Computed values

Compound & Symmetry & System & Method & Remark & Result \\
\hline
hexagonal Ta$_{2}$NbV$_{3}$N$_{6}$ & P$\bar{6}$, hexagonal & neutral missing vanadium atom (Va$_\text{V}$) (3-fold site), 36-atom cell, μ$_{i}$ = μ$_{i}$(pure element) & PBEsol & - & formation energy E$_{f}$ 4.26 eV \\
monoclinic LiSb$_{3}$O$_{8}$ & P2$_{1}$/c, monoclinic & neutral O self-interstitial (O$_\text{i}$), 48-atom cell, μ$_{i}$ = μ$_{i}$(pure element) & MACE-MPA-0 (machine-learned potential) & - & formation energy E$_{f}$ 2.15 eV \\
trigonal ordered InP$_{0.75}$As$_{0.25}$ (11$\bar{2}$0) & P3m1, trigonal & 10.5 Å thick film & r2SCAN & - & E$_{surf}$ 0.60 J/m² \\
ilmenite NiTiO3 & R-3 & Cu substituting for Ni, 25% Cu & TM & not the ground state & theoretical largest E$_{g}$ near the Fermi energy 1.119 eV; theoretical occupied-unoccupied gap 0.000 eV \\